r²SCAN+rVV10//rev-vdW-DF2 run on NiCl adsorbed on Al/Ni-terminated NiAl(110) precovered with 12.8 Al per nm², 0.94 nm² cell (remark: the same calculation in rev-vdW-DF2 missed its lab check on clean surfaces) finished: formation energy referenced to solid Ni and gas-phase HCl and H2 = -1.48 eV, change in adsorption energy relative to the clean surface (positive = weaker binding) = -1.08 eV
HISS run on a Si vacancy near the interface of Al2O3 on Si(001), 1.8 Å into the Si from interface 2, the lower (001) face of Si against Al2O3, at a site bonded to 4 Si, Fermi level at the VBM of Si, against Si (remark: one site in one model; includes a wider rearrangement of the stack; not converged with the cell's size; not checked against measurements) finished: defect formation energy in charge state +2 = 1.94 eV